DFT results

* Al6P3SbAs2 (Cm, No. 8): r2SCAN hole effective mass m_h* harmonically averaged over directions 0.357 m₀
* CaSrZnN2 (I4mm, No. 107): PBE0 computed direct gap E_g,dir 2.398 eV